Computed values

| compound | space group | system | functional | remark | result |
|---|---|---|---|---|---|
| PtSTe | Pm, #6 | point defect Se_S (site 3 of 4), sublattice concentration 1/16 | rMS-RPBEl | - | DOS near EF (about ±0.4 eV) 0.327 states/eV per atom |
| TiMo6Al | C2/m, #12 | - | AM05 | - | DOS near EF (about ±0.4 eV) 0.729 states/eV per atom |
| D022 NbAl3 | I4/mmm | Sn substituting for Al (site 1 of 2), 1 in 27 | SCAN+rVV10 | - | DOS near EF (about ±0.4 eV) 0.160 states/eV per atom |
| GaAl3N3Sb | - | point defect V_Sb⁰ in a sheet, 32-site supercell | PBEsol | doubtful | DOS near EF (about ±0.4 eV) 0.155 states/eV per atom |
| CaAu2Al | Pnma, #62 | - | r2SCAN | - | DOS near EF (about ±0.4 eV) 0.325 states/eV per atom |
| MgSc6Sn | P-6m2, #187 | - | r2SCAN | - | DOS near EF (about ±0.4 eV) 1.329 states/eV per atom; Voigt–Reuss–Hill shear modulus 36.74 GPa; modulus of elasticity (Hill average) 91.66 GPa; second-order elastic constant C11 103.4 GPa; second-order elastic constant C12 43.58 GPa; second-order elastic constant C13 33.47 GPa |
| VPd2Ag | P4/mmm, #123 | - | HSE06 | - | DOS near EF (about ±0.4 eV) 0.619 states/eV per atom |
| SrRuO3 | I4/mcm | P substituting for Ru, 1 in 8 | PBEsol | - | DOS near EF (about ±0.4 eV) 0.531 states/eV per atom; spin polarisation of the electronic states near the Fermi level -12.07 %; net spin magnetization integrated over the cell 8.146 Bohr magnetons; max. atomic spin moment ms 1.054 Bohr magnetons |
| Ru2NiCu | P4/mmm, #123 | point defect Cu_Ru⁰, 36-site supercell | HSE12s | - | DOS near EF (about ±0.4 eV) 0.717 states/eV per atom |
| La3Ag3Zn8 | C2/m, #12 | point defect V_Ag⁰ (next to 4 Ag and 4 Zn), 28-site supercell | PBEsol | - | DOS near EF (about ±0.4 eV) 0.600 states/eV per atom |
| Ca5Sc3 | Cmmm | - | LDA | - | DOS near EF (about ±0.4 eV) 1.909 states/eV per atom |
| SrPdP | P63/mmc, #194 | point defect As_P, sublattice concentration 1/8 | PBEsol | doubtful | DOS near EF (about ±0.4 eV) 0.537 states/eV per atom |
| Ni2In3 | P-3m1, #164 | point defect Sc_Ni, dopant: Sc, 8.33% | r2SCAN | - | DOS near EF (about ±0.4 eV) 0.356 states/eV per atom |
| Ru2Co3Ni9Zn2 | Fmm2, #42 | - | PBEsol | - | DOS near EF (about ±0.4 eV) 1.314 states/eV per atom; spin polarisation of the electronic states near the Fermi level -8.80 %; max. atomic spin moment ms 0.963 Bohr magnetons; ΔH_mix relative to RuNi6Zn (P4/mmm) and RuCo6Zn (P4/mmm) 0.028 meV per atom |
| Co3GaAl3 | R-3m | neutral Al-on-Ga antisite, 28-atom cell | HSE06 | - | DOS near EF (about ±0.4 eV) 0.262 states/eV per atom; spin polarisation of the electronic states near the Fermi level 24.82 %; net spin magnetization integrated over the cell 5.077 Bohr magnetons; max. atomic spin moment ms 0.589 Bohr magnetons |
| ScHf4N5 | R-3m, #166 | point defect V_N⁰ (site 3 of 3), 30-site supercell | r2SCAN | - | DOS near EF (about ±0.4 eV) 0.283 states/eV per atom |
| MgSc2Sn2 | P4/mbm, #127 | - | PBEsol | - | DOS near EF (about ±0.4 eV) 0.526 states/eV per atom |
| MgY3Pd2CuAl2 | Amm2, #38 | point defect Mg_Al⁰, 36-site supercell | PBEsol | - | DOS near EF (about ±0.4 eV) 0.633 states/eV per atom |
| Y6In2N | Fm-3m, #225 | point defect Ge_In, sublattice concentration 1/8 | vdW-DF-cx | - | DOS near EF (about ±0.4 eV) 0.766 states/eV per atom |
| La6RuIr2Rh | R3, #146 | point defect Hf_La (site 2 of 2), sublattice concentration 1/18 | PBEsol | - | DOS near EF (about ±0.4 eV) 0.587 states/eV per atom |
| Nb2Cr3Al | R-3m, #166 | point defect In_Al, sublattice concentration 1/4 | HSE06 | - | DOS near EF (about ±0.4 eV) 0.440 states/eV per atom |
| L10 CoPt | P4/mmm, #123 | point defect Ir_Pt, dopant: Ir, 25% | LDA | - | DOS near EF (about ±0.4 eV) 1.395 states/eV per atom; spin polarisation of the electronic states near the Fermi level -24.96 %; net spin magnetization integrated over the cell 8.014 Bohr magnetons; max. atomic spin moment ms 1.610 Bohr magnetons |
| Ti3InS6 | P-3m1, #164 | point defect S_i⁰, 30-site supercell | r²SCAN+rVV10 | doubtful: the cells may differ in a second way, such as a distortion that only some of them made, so their differences needn't come from the stated change | DOS near EF (about ±0.4 eV) 0.349 states/eV per atom |
| TiCu4ZnAl2 | P4/mmm, #123 | point defect Ga_Zn, sublattice concentration 1/4 | PBEsol | - | DOS near EF (about ±0.4 eV) 0.390 states/eV per atom |